At the G0W0@ωB97X-D3(BJ)//ωB97X-D3(BJ) level, gaseous CF2ClCF2Cl (name: 1,2-dichlorotetrafluoroethane) (remark: not checked against measurements) shows a vertical ionization energy from occupied level 15 (counted from the HOMO, degenerate levels as one) of 20.9 eV, a vertical ionization energy from occupied level 16 (counted from the HOMO, degenerate levels as one) of 21.1 eV, a vertical ionization energy from occupied level 17 (counted from the HOMO, degenerate levels as one) of 22.7 eV, a vertical ionization energy from occupied level 18 (counted from the HOMO, degenerate levels as one) of 24.6 eV, a vertical ionization energy from occupied level 19 (counted from the HOMO, degenerate levels as one) of 27.3 eV and a vertical ionization energy from occupied level 20 (counted from the HOMO, degenerate levels as one) of 27.7 eV.